Calculations on the etch step (*Si)(*SiH)2SiH + Br2(g) → (*Si)(*SiH)2SiBr + HBr(g) (Br2 replacing H) on hydrogen-terminated silicon (110) with one Si-H bond per top-layer atom (1.25 nm² surface cell) with RPBE//r2SCAN+rVV10 (remark: not checked against measurements) yield a binding energy of the reactant to the surface (negative if bound) of 0.03 eV and a ΔE (separated reactants → separated products) of -1.52 eV.
Calculations on the wet-etch step in which aqueous OH⁻ cleaves the Si-Si bond of SiH$_2$-SiH$_2$ in the SiH$_2$(SiH$_2$)$_4$ ring representing amorphous silicon (3 additional explicit H₂O, etchant at 1 mol L⁻¹, associative reaction path) with r2SCAN-D4/SMD//B3LYP-D4 (remark: this method missed its lab check) yield an overall free-energy barrier ΔG‡ (25 °C, largest climb from the reactants or any earlier minimum) of 54.2 kJ mol⁻¹ and a per-bond log10 TST rate (rate in s⁻¹) for 1 M etchant at T = 25 °C of 3.3.
With r2SCAN, we obtain for gold diffusion by exchange with a vacancy in HfC [Fm$\bar{3}$m] (occupying the Hf lattice site, associated with a missing Hf atom) a QTAIM (Bader) net atomic charge of Au at the saddle point of -0.25 e, a m_Au at the TS of 0 μ_B, a relaxation volume ΔV$_{rel}$ at the transition state of 4.0 Å3 and a minimum Au-C distance at the transition state of 2.21 Å.
Calculations on substitution of Si by Mg at the coincidence interface formed by the Si-terminated (111) surface of CoSi$_2$ and the (0001) surface of β-Si$_3$N$_4$ (A = 0.49 nm² per solute, coincidence lattice of 4:1 surface meshes, azimuthal rotation 0°, Si$_3$N$_4$ strained by -1.2% and -1.2%) with PBEsol (remark: not checked against measurements; an idealized interface, with no sites tried inside the Si3N4; depends on the coverage, as the cell is narrow) yield a segregation energy at the most stable site, relative to a substitutional site in bulk CoSi$_2$ (negative = favorable segregation) of -0.43 eV.
With HSE06, we obtain for Si on C's site next to Ti on Si's site in 4H-SiC [P63mc] (4H polytype, charge +3, spin 1/2, on the quasi-cubic site of C and the quasi-cubic site of Si, about Cs symmetry, nucleus: C with 4 Si at 1.87 to 1.90 Å, 3.74 Å from the atom with the most spin, mean of 2 alike) (remark: the ground state is unsure) an isotropic ¹³C hyperfine coupling constant of 3.29 MHz, a b(¹³C) (where A∥ = a + 2b) of 1.52 MHz, an atomic spin population (Voronoi partitioning) of 0.011 electrons, a spin-up minus spin-down s occupation in the atom's PAW sphere of 0.001 electrons and a p-orbital spin population in the atom's PAW sphere of 0.006 electrons.
Calculations on the yttrium-calcium pair (Y$_{Al}$–Ca$_{Al}$) in AlN (charge +1, spin 1, about Cs symmetry, nucleus: Ca with 5 N at 2.19 to 2.69 Å, part of the defect, 2.21 Å from the atom with the most spin) with r2SCAN on HSE06 geometries (remark: the sign means little, as η is near 1) yield a calcium-43 NQCC of -3.34 MHz.
With harmonic transition-state theory on RPBE//rev-vdW-DF2, we obtain for HCHO* → HCO* + H* on Mo(110) precovered with 10.7 F/nm² (surface cell area 1.12 nm²) (remark: the layer rearranges into a higher form than its reference, and a lower one may exist; the layer has a lower arrangement that the search missed) a log10(k$_f$/s⁻¹) at 200 °C of 9.1, a log10(k$_f$/s⁻¹) at 300 °C of 9.9, a log10(k$_f$/s⁻¹) at 400 °C of 10.4 and a log10 of the reverse rate coefficient in s⁻¹ per surface site at 300 °C, for unit coverages of the reacting species of 5.1.
With r2SCAN molecular dynamics, we obtain for one impact of a neutral 25 eV Ar atom on α-quartz SiO$_2$(0001) with 9.7 geminal silanols per nm² plus 5.6 HF per nm² (θ = 0°, aim point 0.1 Å from the topmost Si atom, impact parameters 0.63 Å to O at 3.1 Å above the top and 0.63 Å to H at 2.6 Å above the top, T = 0 K, depth positive below the host's topmost atom and negative above) (remark: one trajectory, not a mean) a distance of the incident particle from the nearest target atom 53.3 fs into the simulation of 2.30 Å, a distance of the incident particle from the nearest target atom 121.3 fs into the simulation of 2.35 Å, a distance of the incident particle from the nearest target atom 207.9 fs into the simulation of 2.92 Å, a distance of the incident particle from the nearest target atom 294.7 fs into the simulation of 2.34 Å and a distance of the incident particle from the nearest target atom 412 fs into the simulation of 3.20 Å.
With HSE06 ΔSCF on r2SCAN geometries, we obtain for the hydrogen-vacancy pair (H$_{i}$–V$_{O}$) in HfSiO$_4$ [I4$_1$/amd] (charge -1, atom: Hf with 1 H at 1.92 Å and 7 O at 2.15 to 2.53 Å, 1.8 Å from the defect) (remark: such values missed their lab check, which had only other elements; the frozen core may make Hf's shifts 10 to 20% too large) a Hf 4f XPS chemical shift relative to the defect-free host of -1.19 eV.
Calculations on the reaction Ge-Ge + NH3 → Ge-NH2 + H-Ge of one molecule with one Ge-Ge bond in GeSe glass (at a 2.64 Å bond chosen as representative, where the Ge under attack is bound to 2 Se and 1 Ge and the departing Ge to 2 Se and 2 Ge, the latter's back bonds at 109°, 111° and 131° to the bond) with PBE0-D3(BJ) on r2SCAN+rVV10 geometries (remark: a learned potential made the glass) yield a computed band gap at Γ of the host cell before the molecule is added of 1.99 eV, a computed HOMO–LUMO gap of the reactant-complex cell at Γ of 1.89 eV, a computed E$_{LUMO}$ − E$_{HOMO}$ at Γ for the TS cell of 1.87 eV and a computed Γ-point band gap of the product supercell of 1.89 eV.
With HSE06 on r2SCAN geometries, we obtain for a Ga atom (bonded to 4 O; 3.89 Å from the defect) at interstitial H (charge +1; as a hydroxyl; nearest metals Zn at 2.4 Å, Zn at 2.5 Å, Zn at 2.5 Å, Zn at 2.7 Å and In at 3.2 Å) in amorphous 1:1:4 indium-gallium-zinc oxide (remark: such values missed their lab check; a learned potential made the glass) a ⁷¹Ga C_Q of 2.9 MHz.
Calculations on N on Si's site near the interface of SiO2 on Si(001) (model 3) (distance from interface 1 into the Si: 3.9 Å) with HSE06 (remark: one site in one model; this method missed its lab check) yield a thermodynamic charge-state transition energy (0/-1) from the top of the silicon valence band of 0.68 eV.
Calculations on an O atom (bonded to 2 In and 2 Zn; 2.84 Å from the defect) at interstitial H (charge -1; as H on metal; nearest metals In at 1.9 Å, In at 2.2 Å, Ga at 2.8 Å, Zn at 2.9 Å and In at 2.9 Å) in amorphous 3:1:1 indium-gallium-zinc oxide with r2SCAN (remark: such values missed their lab check; a learned potential made the glass; usually not the lowest form at this charge) yield a nuclear quadrupole coupling constant C_Q of ¹⁷O of -1.62 MHz and a quadrupole asymmetry parameter η of 0.48.
Calculations on a Zn atom (bonded to 4 O; 2.42 Å from the defect) at interstitial H (charge -1; as a hydroxyl; nearest metals Zn at 2.4 Å, In at 2.6 Å, In at 2.7 Å, Ga at 2.9 Å and Zn at 2.9 Å) in amorphous 1:1:2 indium-gallium-zinc oxide with r2SCAN (remark: not checked against measurements; a learned potential made the glass; it may ionize in a larger cell; metals trap two of the electrons, and in HSE06 such forms are almost never as stable as charge +1; includes a lasting rearrangement of the glass; without the cell's charged background, about 0.2 eV higher per unit of positive charge; with the core hole its sign may differ) yield an initial-state ΔBE(Zn 1s) vs. the Zn mean in the defect-free film of -0.14 eV and a defect-induced initial-state shift in the Zn 1s binding energy of the same atom of 0.41 eV.
With one-shot HSE06 on r2SCAN+rVV10 orbitals and geometries, we obtain for a substrate-free HfO$_2$ film 6 cation layers thick, cut parallel to the (100) plane of the antipolar Pbca crystal (reference cell for hkl: 10.0 × 5.2 × 5.0 Å, adsorbate loading per face: 2 NH$_3$ per 26 Å²) (remark: not checked against measurements; the lowest empty level may be a vacuum state; sensitive to the arrangement of H; the k-mesh can miss a band edge) an E$_{vac}$ − E$_{CBM}$ averaged over both faces of 0.56 eV.
Calculations on an O atom (in CH3AlClO3; bonded to 2 O) of the adsorbed product of the step O-AlMeCl* + O3 → O-AlCl(CH2-OOOH)* (earlier: AlMe2Cl monomer binds at O-H and loses Me as CH4) on hydroxylated (0001) surface of α-Al$_2$O$_3$ with a bridging OH density of 15.3 nm⁻² (coverage 0.73 × 10¹⁴ cm⁻²) with r2SCAN ΔSCF on r2SCAN+rVV10 geometries (remark: its lab check passed, but had no case like this; the product may have lower forms; less sure, as electrons probably drifted into a level that the hole pulls down) yield an E$_B$(O 1s) (adsorbate-free surface E$_{vac}$ = 0, calibrated to one experimental line) of 538.93 eV, an O 1s binding energy shift relative to the substrate peak of 4.69 eV and a final-state term of ΔE$_B$(O 1s) relative to the substrate peak of 0.38 eV.
Calculations on interstitial H in amorphous In-Sn-Zn oxide (In:Sn:Zn = 1:1:1) (150-atom sample no. 5, Fermi level at the conduction band minimum, against ½H2) with DD-PBE0 (remark: a learned potential made the glass; not checked against measurements; includes a lasting rearrangement of the glass) yield a lowest formation energy over all sites for a hydroxyl next to two trapped electrons at charge -1 of -0.53 eV.
With G0W0@ωB97X-D3(BJ)//ωB97X-D3(BJ), we obtain for gaseous RuCl3(NH2) (name: amidotrichlororuthenium) (remark: not checked against measurements) a negative of the energy of occupied level 13 relative to vacuum, counted from the highest, degenerate levels grouped of 18.6 eV, a negative of the energy of occupied level 14 relative to vacuum, counted from the highest, degenerate levels grouped of 24.1 eV, a negative of the energy of occupied level 15 relative to vacuum, counted from the highest, degenerate levels grouped of 24.9 eV and a negative of the energy of occupied level 16 relative to vacuum, counted from the highest, degenerate levels grouped of 27.9 eV.
With HSE06-D3(BJ)//r2SCAN+rVV10, we obtain for the etch step *GaBr + HBr(g) → *GaBr-Br + H (on 1 P), where Br is shared with Ga (HBr splitting its H-Br bond; once the site has reacted with 1 HBr) on bare GaP(110) (1.25 nm² cell) (remark: not checked against measurements; the product is barely a minimum) a reaction energy referenced to the separated reactants of -0.74 eV.
With BEEF-vdW on rev-vdW-DF2 geometries, we obtain for an ordered monolayer of the carboxylic acid C12H25NO2 (R-COOH → RCOO* + ½ H2, R = 11-aminoundecyl) on clean Rh(111) (remark: not checked against measurements; a small difference, which magnifies errors) a reaction energy per additional molecule as coverage goes from 4.02 to 4.60 nm⁻² (negative if favourable) of -0.5 eV and a reaction energy per additional molecule as coverage goes from 4.60 to 5.36 nm⁻² (negative if favourable) of -2.3 eV.
Calculations on I adsorbed on the Ru(0001) surface with 1.9 preadsorbed EtCp ligands per nm² (surface cell area 1.59 nm²) with optB88-vdW//rev-vdW-DF2 (remark: the same calculation in rev-vdW-DF2 missed its lab check on clean surfaces) yield an adsorption energy E$_{ads}$ (negative = bound) of -3.52 eV.
With r2SCAN, we obtain for an O atom (bonded to 4 In; 3.44 Å from the defect) at an O vacancy holding one H (charge +1; as H on metal; the missing O was bonded to 3 In; nearest metals In at 2.2 Å, In at 2.5 Å, In at 2.6 Å, In at 2.8 Å and Ga at 3.0 Å) in amorphous In-Ga oxide (In:Ga = 3:1) (remark: not checked against measurements; a learned potential made the glass; without the cell's charged background, about 0.2 eV higher per unit of positive charge; with the core hole its sign may differ) an initial-state ΔBE(O 1s) vs. the O mean in the defect-free film of 0.37 eV and a defect-induced initial-state shift in the O 1s binding energy of the same atom of 0.10 eV.
With rev-vdW-DF2, we obtain for Mo((CH3)3CN)2(N(CH3)2)2 adsorbed on Si-terminated tetragonal MoSi2(112) precovered with 4.8 CH3 per nm² (surface cell area 1.65 nm²) a d(C–C) in the adsorbate of 1.54 Å, a longest molybdenum-nitrogen bond length in the adsorbate of 1.98 Å and a longest carbon-nitrogen bond length in the adsorbate of 1.45 Å.
Calculations on nickel substituting for silicon in sinoite (Si$_2$N$_2$O) (charge +1, spin 5/2, about C1 symmetry, nucleus: Si with 1 O at 1.61 Å and 3 N at 1.71 to 1.75 Å, 3.04 Å from the atom with the most spin, mean of 2 alike) with HSE06 yield an atomic spin population (Voronoi partitioning) of 0.006 electrons, a spin-up minus spin-down s occupation in the atom's PAW sphere of -0.003 electrons, a p-orbital spin population in the atom's PAW sphere of -0.006 electrons and an integrated d spin density inside the atomic PAW sphere of 0.006 electrons.